First-principles data

Ag2CdSiSeTe3 in #8
functional: BEEF-vdW
formation energy: -0.20 eV/atom

LuSc2S3 in #164
functional: HSE06
average volume per atom: 18.1 Å³/atom